* rhombohedral InGaZnO4 (R3m) with I substituting for 2.78% of the O (1.4×10²¹ dopants per cm³), layered host with Ga and Zn in separate planes, neutral periodic dopants, site surrounded by 1 Ga and 3 Zn, undoped r2SCAN lattice kept, no SOC: LAK on r2SCAN geometries (remark: not checked against measurements) dopant scattering potential for electrons (rms matrix element times cell volume, between states 0.73 Å⁻¹ apart and 1.51 eV from the band edge) 37 eV Å³
* hydroxylated wz-ZnO(0001) (5.6 μ-OH nm⁻²), surface O atom (bonded to H and Zn, and to B of the adsorbate; donating an H bond to O; 0.6 Å above the adsorbate-free surface's top heavy atom) beside reacted B2H6 (rearranged), adsorbed at a surface density of 0.92 × 10¹⁴ per cm²: PBEsol ΔSCF on r2SCAN+rVV10 geometries (remark: its lab check passed, but had no case like this; the slab has an unscreened polarization field; the slab's own field lowers the top's lines by roughly 0.2 eV against the substrate's; other products may be lower) core-level O 1s binding energy (from the vacuum level of the adsorbate-free surface, calibrated to one measured line) 534.80 eV, core-level O 1s binding-energy shift (relative to the substrate's own line) 1.28 eV
* GaN with dual cation substitution by Be (8.33%) and Ti (8.33%) in the layered-hexagonal (h-BN-type) phase, layers held planar, zero pressure, one Ga40Be4Ti4N48 SQS: r2SCAN+rVV10 effective coordination number of Ga 3.5, mean bond length of Ga 1.936 Å, effective coordination number of Be 3.0, mean bond length of Be 1.740 Å, effective coordination number of Ti 4.0, mean bond length of Ti 1.937 Å
* WSi2, step along [1-11] on the (110) surface, C11b structure, unreconstructed, one layer high, from the vicinal (4 3 -1) surface with terraces 13.7 Å wide, third lowest-energy edge termination in PBEsol at midway chemical potentials, whose least coordinated atom is W with 5 neighbours, with 1 fewer Si atom per period than the crystal and its terraces would have: DFT-PBEsol (remark: such dipoles came out smaller than the few measured ones) step dipole moment per period (positive if it lowers the work function) 0.368 D
* hydroxylated α-Al2O3(0001) surface with 15.3 bridging OH groups per nm², band of the antisymmetric Hf-O stretch of O bonded to two Al and Hf (mixed with the Al-O stretch of O bonded to two Al and Hf; one mode per cell) at the reacting site after the step O-H* + O-Hf(OH)3* → (O)2Hf(OH)2* + H2O (earlier: HfCl4 binds at O-H and loses Cl as HCl, then H2O replaces the grafted group's Cl with OH, releasing HCl (three times)), cell area 1.4 nm²: DFT-PBEsol (remark: not checked against measurements; the product may have lower forms; less sure, as it couples to atoms that were held; rough, from few k-points) infrared intensity (per cell, summed over both in-plane directions) 590 km/mol
* an extra Ga atom in amorphous Zr41Si11N48, relaxed from the largest voids, mean over sites: DFT-r2SCAN (remark: a learned potential made the glass) Bader charge of Ga (at rest) -0.56 e, Bader volume of Ga (at rest) 21.8 Å³, magnetic moment of Ga (at rest) 0 μB, distance from Ga to its nearest atom (at rest) 2.26 Å
* α-cristobalite SiO2(101) with 4.9 single silanols per nm², etch step (*O)3SiF + HF(g) + H2O(g) → (*O)2SiF2 + *OH + H2O(g) (HF breaking the Si-O back bond, with H2O as the proton's relay; biaxially strained by -4%), 1.50 nm² cell: r2SCAN+rVV10 (remark: not checked against measurements; a better way to the gas may need less) desorption energy of the gaseous product 0.41 eV
* neutral hydrolysis of the Ge–N bond of GeF3-NHGe(OH)3 (a model cluster for the oxidized germanium nitride surface) in water, extra explicit H2O: 3, medium: pure water, mechanism: associative: LC-ωPBE-D3(BJ)/SMD//B3LYP-D4 (remark: this method missed its lab check) Gibbs energy barrier at 25 °C (largest rise from the reactants or any minimum reached first) 44.4 kJ/mol, log10 of the Eyring rate per bond in s⁻¹ (25 °C, in pure water) 5.0